DFT results

* TlSrCdBr5 (space group C2/c): r²SCAN+rVV10 average Bader charge of Tl 0.74 e, average Bader charge of Sr 1.59 e, average Bader charge of Cd 1.04 e, average Bader charge of Br -0.67 e
* C10H14N2O6S2 (space group P2_1/c): r²SCAN+rVV10 V_zz at the N nucleus -0.26 ×10²¹ V/m², N-site field-gradient asymmetry parameter 0.81, magnitude of the N quadrupole coupling constant 0.126 MHz, maximum nitrogen nuclear quadrupole resonance (NQR) frequency 0.120 MHz, V_zz at the S nucleus -1.06 ×10²¹ V/m², S-site field-gradient asymmetry parameter 0.71